Calculated properties

BaRh2Si2(100) surface (P21/c) (top layer Si, then Rh) was studied in r²SCAN, where its average surface stress (fxx + fyy)/2 (positive in tension) equals -0.1 N/m. Within r²SCAN, BaPdGe3(100) surface (I4mm) (top layer BaPdGe3, then BaPdGe3) is found to have an average surface stress (fxx + fyy)/2 (positive in tension) of 1.3 N/m. The (20-1) surface of Y3CuAl3 (C2/m) (ending in Y over Y and Y) was studied in r²SCAN, where its average surface stress (fxx + fyy)/2 (positive in tension) equals 0.7 N/m. Within r²SCAN, Fe2AlB2(010) surface (Cmmm) (top layer a half layer of Al, then Fe) is found to have an average surface stress (fxx + fyy)/2 (positive in tension) of 3.0 N/m.